Simulation summary

4H-SiC, S–S defect pair (S_C–S_C), 4H polytype, charge +1, Cs symmetry, atom: the defect's S, with 4 Si as neighbours by RPBE at r2SCAN's lattice => single-atom (Einstein) wavenumber (stiffest axis, with all other atoms held) 414 cm-1
GaSb, H–vacancy defect pair (H_i–V_Sb), charge +2, C3v symmetry, atom: the defect's H, with 1 Ga as neighbours by r2SCAN => single-atom (Einstein) wavenumber (stiffest axis, with all other atoms held) 1728 cm-1, single-atom (Einstein) wavenumber (middle axis, with all other atoms held) 493 cm-1, single-atom (Einstein) wavenumber (softest axis, with all other atoms held) 484 cm-1
c-BN, vacancy–Si defect pair (V_B–Si_B), charge -2, Cs symmetry, atom: the defect's Si, with 4 N as neighbours by HSE06 at r2SCAN's lattice => single-atom (Einstein) wavenumber (stiffest axis, with all other atoms held) 789 cm-1
AlN, Sc–Be defect pair (Sc_Al–Be_Al), charge 0, C1 symmetry, atom: the defect's Be, with 3 N as neighbours by HSE06 at r2SCAN's lattice => single-atom (Einstein) wavenumber (stiffest axis, with all other atoms held) 700 cm-1